Computed values

single gas-phase pair of neutral N and Ba atoms, lowest electronic state found, spin-unrestricted by scalar-relativistic r2SCAN -> total spin squared ⟨S²⟩ at an interatomic distance of 1.1 Å 0.75, total spin squared ⟨S²⟩ at an interatomic distance of 1.2 Å 0.75, total spin squared ⟨S²⟩ at an interatomic distance of 1.3 Å 0.75, total spin squared ⟨S²⟩ at an interatomic distance of 1.4 Å 0.75, total spin squared ⟨S²⟩ at an interatomic distance of 1.5 Å 0.75, total spin squared ⟨S²⟩ at an interatomic distance of 1.6 Å 0.75
single gas-phase pair of neutral C and Sr atoms, lowest electronic state found, spin-unrestricted by scalar-relativistic r2SCAN -> total spin squared ⟨S²⟩ at an interatomic distance of 0.9 Å 0.00, total spin squared ⟨S²⟩ at an interatomic distance of 1 Å 0.00, total spin squared ⟨S²⟩ at an interatomic distance of 1.1 Å 0.00, total spin squared ⟨S²⟩ at an interatomic distance of 1.2 Å 0.00, total spin squared ⟨S²⟩ at an interatomic distance of 1.3 Å 0.00, total spin squared ⟨S²⟩ at an interatomic distance of 1.4 Å 0.00
single gas-phase pair of neutral F and Cr atoms, lowest electronic state found, spin-unrestricted by scalar-relativistic r2SCAN -> total spin squared ⟨S²⟩ at an interatomic distance of 0.4 Å 0.78, total spin squared ⟨S²⟩ at an interatomic distance of 0.45 Å 0.78, total spin squared ⟨S²⟩ at an interatomic distance of 0.5 Å 0.75, total spin squared ⟨S²⟩ at an interatomic distance of 0.6 Å 0.75, total spin squared ⟨S²⟩ at an interatomic distance of 0.7 Å 0.75, total spin squared ⟨S²⟩ at an interatomic distance of 0.8 Å 0.75
an isolated pair of neutral Mo and Tc atoms, lowest electronic state found, spin-unrestricted by scalar-relativistic r2SCAN -> total spin squared ⟨S²⟩ at an interatomic distance of 0.7 Å 3.76, total spin squared ⟨S²⟩ at an interatomic distance of 0.8 Å 0.96, total spin squared ⟨S²⟩ at an interatomic distance of 0.9 Å 0.77, total spin squared ⟨S²⟩ at an interatomic distance of 1 Å 0.77, total spin squared ⟨S²⟩ at an interatomic distance of 1.1 Å 0.89, total spin squared ⟨S²⟩ at an interatomic distance of 1.2 Å 0.96
single gas-phase pair of neutral Ne and Kr atoms, lowest electronic state found, spin-unrestricted by scalar-relativistic r2SCAN -> total spin squared ⟨S²⟩ at an interatomic distance of 2.8 Å 0.00, total spin squared ⟨S²⟩ at an interatomic distance of 3 Å 0.00
single gas-phase pair of neutral Li and Ge atoms, lowest electronic state found, spin-unrestricted by scalar-relativistic r2SCAN -> total spin squared ⟨S²⟩ at an interatomic distance of 1.3 Å 0.76, total spin squared ⟨S²⟩ at an interatomic distance of 1.4 Å 0.76, total spin squared ⟨S²⟩ at an interatomic distance of 1.5 Å 3.75, total spin squared ⟨S²⟩ at an interatomic distance of 1.6 Å 3.75, total spin squared ⟨S²⟩ at an interatomic distance of 1.8 Å 3.75, total spin squared ⟨S²⟩ at an interatomic distance of 2 Å 3.75
single gas-phase pair of neutral C and Pt atoms, lowest electronic state found, spin-unrestricted by scalar-relativistic r2SCAN -> total spin squared ⟨S²⟩ at an interatomic distance of 1.1 Å 0.00, total spin squared ⟨S²⟩ at an interatomic distance of 1.2 Å 0.00, total spin squared ⟨S²⟩ at an interatomic distance of 1.3 Å 0.00, total spin squared ⟨S²⟩ at an interatomic distance of 1.4 Å 0.00, total spin squared ⟨S²⟩ at an interatomic distance of 1.5 Å 0.00
an isolated pair of neutral Ti and Bi atoms, lowest electronic state found, spin-unrestricted by scalar-relativistic r2SCAN -> total spin squared ⟨S²⟩ at an interatomic distance of 0.3 Å 0.75, total spin squared ⟨S²⟩ at an interatomic distance of 0.35 Å 0.75, total spin squared ⟨S²⟩ at an interatomic distance of 0.4 Å 0.76, total spin squared ⟨S²⟩ at an interatomic distance of 0.45 Å 0.76, total spin squared ⟨S²⟩ at an interatomic distance of 0.5 Å 0.75, total spin squared ⟨S²⟩ at an interatomic distance of 0.6 Å 0.76
single gas-phase pair of neutral Cr and Y atoms, lowest electronic state found, spin-unrestricted by scalar-relativistic r2SCAN -> total spin squared ⟨S²⟩ at an interatomic distance of 2 Å 4.34, total spin squared ⟨S²⟩ at an interatomic distance of 2.2 Å 4.86
an isolated pair of neutral Tc and W atoms, lowest electronic state found, spin-unrestricted by scalar-relativistic r2SCAN -> total spin squared ⟨S²⟩ at an interatomic distance of 0.8 Å 3.76, total spin squared ⟨S²⟩ at an interatomic distance of 0.9 Å 1.14, total spin squared ⟨S²⟩ at an interatomic distance of 1 Å 1.05, total spin squared ⟨S²⟩ at an interatomic distance of 1.1 Å 1.04, total spin squared ⟨S²⟩ at an interatomic distance of 1.2 Å 0.76, total spin squared ⟨S²⟩ at an interatomic distance of 1.3 Å 0.76
an isolated pair of neutral Ti and Ir atoms, lowest electronic state found, spin-unrestricted by scalar-relativistic r2SCAN -> total spin squared ⟨S²⟩ at an interatomic distance of 0.7 Å 0.78, total spin squared ⟨S²⟩ at an interatomic distance of 0.8 Å 0.77, total spin squared ⟨S²⟩ at an interatomic distance of 0.9 Å 0.77, total spin squared ⟨S²⟩ at an interatomic distance of 1 Å 0.77, total spin squared ⟨S²⟩ at an interatomic distance of 1.1 Å 0.77, total spin squared ⟨S²⟩ at an interatomic distance of 1.2 Å 0.77
an isolated pair of neutral Cu and Ga atoms, lowest electronic state found, spin-unrestricted by scalar-relativistic r2SCAN -> total spin squared ⟨S²⟩ at an interatomic distance of 1.2 Å 2.01, total spin squared ⟨S²⟩ at an interatomic distance of 1.3 Å 2.01, total spin squared ⟨S²⟩ at an interatomic distance of 1.4 Å 0.00, total spin squared ⟨S²⟩ at an interatomic distance of 1.5 Å 0.00, total spin squared ⟨S²⟩ at an interatomic distance of 1.6 Å 0.00, total spin squared ⟨S²⟩ at an interatomic distance of 1.8 Å 0.00
an isolated pair of neutral H and Pt atoms, lowest electronic state found, spin-unrestricted by scalar-relativistic r2SCAN -> total spin squared ⟨S²⟩ at an interatomic distance of 0.7 Å 0.75, total spin squared ⟨S²⟩ at an interatomic distance of 0.8 Å 0.75, total spin squared ⟨S²⟩ at an interatomic distance of 0.9 Å 0.75, total spin squared ⟨S²⟩ at an interatomic distance of 1 Å 0.75, total spin squared ⟨S²⟩ at an interatomic distance of 1.1 Å 0.75, total spin squared ⟨S²⟩ at an interatomic distance of 1.2 Å 0.75
single gas-phase pair of neutral Ne and S atoms, lowest electronic state found, spin-unrestricted by scalar-relativistic r2SCAN -> total spin squared ⟨S²⟩ at an interatomic distance of 2.4 Å 2.01, total spin squared ⟨S²⟩ at an interatomic distance of 2.6 Å 2.01, total spin squared ⟨S²⟩ at an interatomic distance of 2.8 Å 2.01
single gas-phase pair of neutral P and Pb atoms, lowest electronic state found, spin-unrestricted by scalar-relativistic r2SCAN -> total spin squared ⟨S²⟩ at an interatomic distance of 2.2 Å 0.76
an isolated pair of neutral Fe and W atoms, lowest electronic state found, spin-unrestricted by scalar-relativistic r2SCAN -> total spin squared ⟨S²⟩ at an interatomic distance of 0.7 Å 2.37, total spin squared ⟨S²⟩ at an interatomic distance of 0.8 Å 2.13, total spin squared ⟨S²⟩ at an interatomic distance of 0.9 Å 2.14, total spin squared ⟨S²⟩ at an interatomic distance of 1 Å 2.15, total spin squared ⟨S²⟩ at an interatomic distance of 1.1 Å 2.07, total spin squared ⟨S²⟩ at an interatomic distance of 1.2 Å 2.01
single gas-phase pair of neutral H and Sb atoms, lowest electronic state found, spin-unrestricted by scalar-relativistic r2SCAN -> total spin squared ⟨S²⟩ at an interatomic distance of 0.25 Å 2.01, total spin squared ⟨S²⟩ at an interatomic distance of 0.3 Å 2.01, total spin squared ⟨S²⟩ at an interatomic distance of 0.35 Å 2.01, total spin squared ⟨S²⟩ at an interatomic distance of 0.4 Å 2.01, total spin squared ⟨S²⟩ at an interatomic distance of 0.45 Å 2.01, total spin squared ⟨S²⟩ at an interatomic distance of 0.5 Å 2.01
single gas-phase pair of neutral V and Xe atoms, lowest electronic state found, spin-unrestricted by scalar-relativistic r2SCAN -> total spin squared ⟨S²⟩ at an interatomic distance of 2.2 Å 8.76, total spin squared ⟨S²⟩ at an interatomic distance of 2.4 Å 8.75, total spin squared ⟨S²⟩ at an interatomic distance of 2.6 Å 8.75, total spin squared ⟨S²⟩ at an interatomic distance of 2.8 Å 8.75, total spin squared ⟨S²⟩ at an interatomic distance of 3 Å 8.75
single gas-phase pair of neutral Mg and Al atoms, lowest electronic state found, spin-unrestricted by scalar-relativistic r2SCAN -> total spin squared ⟨S²⟩ at an interatomic distance of 0.8 Å 3.75, total spin squared ⟨S²⟩ at an interatomic distance of 0.9 Å 3.75, total spin squared ⟨S²⟩ at an interatomic distance of 1 Å 3.75, total spin squared ⟨S²⟩ at an interatomic distance of 1.1 Å 3.75, total spin squared ⟨S²⟩ at an interatomic distance of 1.2 Å 3.75, total spin squared ⟨S²⟩ at an interatomic distance of 1.3 Å 3.75
single gas-phase pair of neutral Zn and Sb atoms, lowest electronic state found, spin-unrestricted by scalar-relativistic r2SCAN -> total spin squared ⟨S²⟩ at an interatomic distance of 0.3 Å 0.76, total spin squared ⟨S²⟩ at an interatomic distance of 0.35 Å 1.75, total spin squared ⟨S²⟩ at an interatomic distance of 0.4 Å 0.75, total spin squared ⟨S²⟩ at an interatomic distance of 0.45 Å 0.76, total spin squared ⟨S²⟩ at an interatomic distance of 0.5 Å 0.75, total spin squared ⟨S²⟩ at an interatomic distance of 0.6 Å 0.76
single gas-phase pair of neutral P and In atoms, lowest electronic state found, spin-unrestricted by scalar-relativistic r2SCAN -> total spin squared ⟨S²⟩ at an interatomic distance of 2 Å 2.01, total spin squared ⟨S²⟩ at an interatomic distance of 2.2 Å 2.01
single gas-phase pair of neutral Zn and Bi atoms, lowest electronic state found, spin-unrestricted by scalar-relativistic r2SCAN -> total spin squared ⟨S²⟩ at an interatomic distance of 1.4 Å 0.76, total spin squared ⟨S²⟩ at an interatomic distance of 1.5 Å 0.76, total spin squared ⟨S²⟩ at an interatomic distance of 1.6 Å 0.76, total spin squared ⟨S²⟩ at an interatomic distance of 1.8 Å 0.76, total spin squared ⟨S²⟩ at an interatomic distance of 2 Å 0.76, total spin squared ⟨S²⟩ at an interatomic distance of 2.2 Å 0.76
single gas-phase pair of neutral Ni and Os atoms, lowest electronic state found, spin-unrestricted by scalar-relativistic r2SCAN -> total spin squared ⟨S²⟩ at an interatomic distance of 0.8 Å 2.10, total spin squared ⟨S²⟩ at an interatomic distance of 0.9 Å 2.16, total spin squared ⟨S²⟩ at an interatomic distance of 1 Å 2.20, total spin squared ⟨S²⟩ at an interatomic distance of 1.1 Å 2.20, total spin squared ⟨S²⟩ at an interatomic distance of 1.2 Å 2.17, total spin squared ⟨S²⟩ at an interatomic distance of 1.3 Å 2.11
single gas-phase pair of neutral Li and Mn atoms, lowest electronic state found, spin-unrestricted by scalar-relativistic r2SCAN -> total spin squared ⟨S²⟩ at an interatomic distance of 0.3 Å 2.01, total spin squared ⟨S²⟩ at an interatomic distance of 0.35 Å 2.01, total spin squared ⟨S²⟩ at an interatomic distance of 0.4 Å 2.01, total spin squared ⟨S²⟩ at an interatomic distance of 0.45 Å 1.00, total spin squared ⟨S²⟩ at an interatomic distance of 0.5 Å 1.00, total spin squared ⟨S²⟩ at an interatomic distance of 0.6 Å 1.00